Computed values

Calculations on the (010) Zn<sub>2</sub>SrCs<sub>2</sub>S<sub>4</sub> surface (C2/m) (8.1 Å film) with r2SCAN+D3(BJ)-ATM yield an ionization potential (IP) of 4.20 eV. With mBEEF, we obtain for MoVTa<sub>4</sub> (P4/mmm) (remark: doubtful: it includes the strain energy of another functional's geometry) a formation energy from the elements of -0.06 eV per atom. Calculations on Hg2Zn4SSe5 (Cm) with HSE yield a mean atomic volume of 24.5 Å^3/atom. Calculations on Ta5VCo10 (Immm) with r²SCAN (remark: doubtful: it relaxed to a cell whose proportions differ from the given one's by over 8%) yield a formation energy from the elements of -0.12 eV per atom. Calculations on AlMn<sub>2</sub>Si (I4/mmm) with r²SCAN yield an electronic DOS in a window of about ±0.2 eV centered on the Fermi energy of 0.420 states/eV per atom, an average band velocity magnitude at E<sub>F</sub> of 4.875 10⁵ m/s, a spin polarisation of the electronic states near the Fermi level of -33.12 % and a largest on-site spin moment of 2.533 Bohr magnetons. With HSE, we obtain for ordered Cd<sub>0.2</sub>Zn<sub>0.8</sub>Se<sub>0.4</sub>Te<sub>0.6</sub> (Cm) a calculated largest energy gap near the Fermi level of 1.117 eV and a calculated gap between the highest occupied and lowest unoccupied levels of 1.117 eV. Calculations on a slab cut parallel to the (11-20) plane of GaPt<sub>2</sub>Mg<sub>4</sub>Ge (about 11 Å thick (on the ordered crystal's own axes), with Hg for the outermost Mg) with r²SCAN (remark: doubtful) yield an electronic DOS in a window of about ±0.2 eV centered on the Fermi energy of 0.297 states/eV per atom. Calculations on a neutral H interstitial in Ti2Nb8Ge3Si3 (P1) (32-atom cell) with HSE yield an electronic DOS in a window of about ±0.4 eV centered on the Fermi energy of 0.456 states/eV per atom.